{"formula": "ZnInGaO4", "sg": "R3m, No. 160", "case": "vacancy on the Zn sublattice", "xc": "HSE06 hybrid DFT", "remark": "further charges may be stable", "zero-phonon energy for electron capture at a centre of charge -1 [eV]": 1.52, "Franck-Condon shift dFC for capture of an electron by a center of charge -1 [eV]": 1.14, "average phonon energy for electron capture in charge state -1 [meV]": 48, "lower limit on the Huang–Rhys factor for electron capture by a center of charge -1": 23.9, "classical NMP barrier (e⁻ capture, initial charge state -1) [eV]": 0.03}
{"formula": "CaNi", "sg": "P63/mmc", "xc": "r2SCAN+rVV10", "mean atomic volume [Å³/atom]": 24}
{"formula": "BiMn(AsO4)2", "sg": "Imm2, No. 44", "xc": "r2SCAN meta-GGA", "formation energy [eV atom⁻¹]": -1.4}
{"formula": "alpha-quartz GeO2", "sg": "P3_121, No. 152", "case": "Al–Hf defect pair (Al_Ge–Hf_Ge)", "xc": "HSE06 hybrid DFT", "binding energy (energy released on pairing) for Al_Ge⁰ + Hf_Ge⁰ -> (Al_Ge-Hf_Ge)⁰ [eV]": 0.13, "binding energy (energy released on pairing) for Al_Ge⁻¹ + Hf_Ge⁰ -> (Al_Ge-Hf_Ge)⁻¹ [eV]": -0.12}
{"formula": "HgBeSe2", "sg": "Pna2_1, No. 33", "case": "Br replacing Se, Wyckoff position 4a at (0.05, 0.6, 0.67), chemical potentials most favourable to the defect", "xc": "r2SCAN with HSE06 band edges", "remark": "further charges may be stable", "E_form at the VBM (q = +1) [eV]": -0.54, "E_form at the VBM (q = -1) [eV]": 3.14}
{"formula": "Y4RuCu3", "sg": "P4/mmm", "case": "neutral Y vacancy, site 2g at 0 0 0.37, Y-rich", "xc": "r2SCAN meta-GGA", "defect formation energy [eV]": 2.0}
{"formula": "Sr4ZrTi3O12", "sg": "P4/mmm", "case": "(001) surface, ending in ZrO2 over SrO, from the bulk band edges", "xc": "r2SCAN meta-GGA", "EA [eV]": 2.8}
{"formula": "Rb3Ac2BiS6", "sg": "C2/m, No. 12", "case": "Ba replacing Rb, Wyckoff position 4g (0, 0.33, 0)", "xc": "r2SCAN+rVV10 with HSE06 band edges", "remark": "further charges may be stable", "PL FWHM (300 K, hole capture, initial charge -1) [eV]": 0.46}
{"formula": "RbPaH2Cl8", "sg": "P-1", "xc": "r2SCAN+rVV10", "calculated energy gap [eV]": 2.9}
{"formula": "Cu2ZnSiSe4", "sg": "Pmn21", "case": "neutral Se vacancy, site 2a at 0 0.68 0.35, Se-rich", "xc": "r2SCAN meta-GGA", "defect formation energy [eV]": 2.7}
{"formula": "K4GeSe4", "sg": "P-43n, No. 218", "case": "F replacing Se, 24i Wyckoff site with reduced coordinates (0.1, 0.35, 0.61)", "xc": "r2SCAN+rVV10 with HSE06 band edges", "remark": "further charges may be stable", "0–0 transition energy for hole capture starting from charge state -1 [eV]": 1.80, "lattice relaxation energy for hole capture by the -1 charge state [eV]": 0.75, "average vibrational quantum for hole capture by a center of charge -1 [meV]": 22, "lower-bound estimate of the Huang–Rhys parameter S for hole trapping in charge state -1": 34.0, "classical activation barrier to radiationless hole capture at a centre of charge -1 [eV]": 0.37, "emission maximum assuming radiative hole capture by a center of charge -1 [eV]": 1.05}
{"formula": "BaNdGaO4", "sg": "P2_12_12_1, No. 19", "case": "vacancy on the Ga sublattice", "xc": "r2SCAN with HSE06 band edges", "remark": "further charges may be stable", "emission FWHM at room temperature for electron capture in charge state -2 [eV]": 0.63}
{"formula": "(100) Ta3Zn2N surface", "sg": "P4_132, No. 213", "case": "top layer half a plane of TaN, then Zn", "xc": "r2SCAN meta-GGA", "vacuum work function [eV]": 4.1}
{"formula": "(001) Sr2Au3InGe4 surface", "sg": "P-4m2, No. 115", "case": "top layer half a plane of Sr, then Ge", "xc": "r2SCAN meta-GGA", "vacuum work function [eV]": 2.6}
{"formula": "BaCl2·H2O", "sg": "Pnma, No. 62", "case": "vacancy on the Cl sublattice, 4c site (0.4, 0.25, 0.38)", "xc": "r2SCAN with HSE06 band edges", "PL FWHM (300 K, hole capture, initial charge 0) [eV]": 0.57}
{"formula": "Rb3PdH5", "sg": "P4/mbm, No. 127", "case": "self-trapped hole (STH)", "xc": "r2SCAN meta-GGA", "polaron self-trapping energy [eV]": 0.24, "energy level above the valence band maximum [eV]": 1.04, "lattice distortion energy [eV]": 0.80}